First-principles data

Within r2SCAN meta-GGA, H at an interstitial site (Hᵢ) in Ba₆Mg₁₉In₄ (No. 216) is found to have a binding energy of an extra hydrogen atom to the host lattice of 0.94 eV, a lattice volume expansion due to a single hydrogen interstitial of -10.8 Å3 and a change in total magnetization of the cell upon insertion of one H atom of -0.93 μB. The (010) surface of FeZr3Ru2Te3 (Imm2) was studied in r2SCAN+rVV10, where its semilocal ionisation potential IP = E_vac − EV equals 3.83 eV and its depth of the conduction band minimum below the vacuum level in semilocal DFT equals 2.47 eV.